First-principles data

r2SCAN run on TlCoRhSe₃ in P2₁/m finished: Vzz(Rh) = 1.12 ×10²¹ V/m², Rh quadrupolar asymmetry parameter ηQ = 0.58
r2SCAN run on BaMg₂Ag in Cmcm finished: Vzz(Ba) = 4.84 ×10²¹ V/m², Ba quadrupolar asymmetry parameter ηQ = 0.07, magnitude of the Ba quadrupole coupling constant = 27.6 MHz, highest zero-field quadrupole resonance frequency of the Ba nuclei = 13.8 MHz, Vzz(Mg) = 0.94 ×10²¹ V/m², Mg quadrupolar asymmetry parameter ηQ = 0.71